{"compound": "amorphous MoO3 with 4.1 OH per nm² (a model of molybdenum's native oxide)", "system": "reaction MoCl5 → MoCl4* + Cl* at a full inhibitor layer of acetic acid (bound by AcOH + OH* → C2H3O2* + H2O; 4.1 per nm²), 1.46 nm² cell", "method": "r2SCAN+rVV10", "remark": "not checked against measurements; a product has no bond to the surface, and might desorb; a structure isn't fully relaxed; may be too low, as electrons probably enter the slab's coarsely sampled conduction band; one patch of a glass that a learned potential made; the reference layer relaxed to a lower form", "reaction energy from the separated reactants to the adsorbed products [eV]": -1.50}
{"compound": "amorphous HfO2 with 6.7 OH per nm²", "system": "reaction HfCl4 → HfCl3* + Cl* at a full inhibitor layer of isopropanol (bound by iPrOH + OH* → C3H7O* + H2O; 5.0 per nm²), 1.19 nm² cell", "method": "HSE06-D3(BJ)//r2SCAN+rVV10", "remark": "not checked against measurements; includes a rearrangement of the surface; one patch of a glass that a learned potential made; other bonds change too", "reaction energy from the separated reactants to the adsorbed products [eV]": -0.90}
{"compound": "Cu(111) (clean surface)", "system": "dicarbonyl(cyclopentadienyl)cobalt adsorbed on a full inhibitor layer of acetic acid (bound by AcOH → C2H3O2* + ½ H2; 6.7 per nm²), A = 1.48 nm² per cell", "method": "rev-vdW-DF2//r2SCAN+rVV10", "remark": "not checked against measurements", "E_ads of the molecule (negative = bound) [eV]": -0.37}
{"compound": "dried amorphous SiO2, with strained, exposed Si and 1.4 free OH per nm²", "system": "H2 adsorbed on a full inhibitor layer of aniline (bound by aniline → C6H6N* + H*; 1.4 per nm²), 1.45 nm² cell", "method": "rev-vdW-DF2//r2SCAN+rVV10", "remark": "r2SCAN+rVV10 missed its lab check on layers' densities and losses; one patch of a glass that a learned potential made; the slab has a lower form", "E_ads of the molecule (negative = bound) [eV]": -0.07}